Simulation summary

An O atom (bonded to 2 Ga and 1 Zn; 2.68 Å from the defect) at interstitial H (charge +1; as a hydroxyl; nearest metals Zn at 2.5 Å, Ga at 2.6 Å, Zn at 2.6 Å, In at 2.6 Å and In at 2.8 Å) in low-density amorphous InGaZnO4 (4.75 g/cm³) was studied in r2SCAN (remark: not checked against measurements; a learned potential made the glass; without the cell's charged background, about 0.2 eV higher per unit of positive charge; with the core hole its sign may differ), where its O 1s binding energy shift in the initial-state approximation, relative to the O mean in the pristine film equals 0.44 eV and its O 1s binding energy shift in the initial-state approximation, relative to the same atom without the defect equals 0.27 eV.
the uncharged aqueous species [Cu(C4H4NO2)(H2O)] (linear, singlet, ligand bound by 1 amide N; ligand, in any protonation state: succinimidate) was studied in B3LYP-D4/C-PCM with no outer waters, where its bond length from Cu to the ligand's amide N equals 1.879 Å and its Cu–Ow bond distance equals 1.928 Å.
Within r²SCAN on r²SCAN+rVV10 geometries, a C atom (in C3H5O2; bonded to 2 O and C) of reacted EtCOOH (split into C3H5O2 (on Si) and H (on O)) on dried non-crystalline SiO2 with strained, surface-exposed Si and free OH at an areal density of 1.4 nm⁻² (adsorption density 0.69 nm⁻²) (remark: one small patch, and a learned potential made the glass; the surface is metastable, as it has a lower form; other products may be lower) is found to have a Bader charge on C in the ground state of 1.56 e.
gaseous TiCpBr⁻ (quartet, anion of: bromo(cyclopentadienyl)titanium) was studied in B2GP-PLYP-D3(BJ)//ωB97X-D3(BJ) (remark: the doublet is spin-contaminated, so the true gap may differ much; a ground state's spin is unsure), where its ΔEel(quartet → doublet) equals 0.54 eV.